First-principles data

trigonal ordered Mg₀.₅Cd₀.₅S(112̄0) surface (P3m1, no. 156), film thickness 6.2 Å | HSE06 | calculated direct gap E_g,dir: 3.553 eV
sodalite-type magnesium oxide | HSE06@PBE | calculated direct gap E_g,dir: 4.447 eV; vs observed: MgO (Fm-3m): band gap 7.8 eV (direct)
monoclinic In₂GaAl₂P₅ (Cm, no. 8) | HSE06@PBE | calculated direct gap E_g,dir: 2.214 eV
tetragonal ordered PbS₀.₄Se₀.₆(100) surface (I4/mmm, no. 139), film thickness 8.5 Å | PBEsol | calculated direct gap E_g,dir: 1.125 eV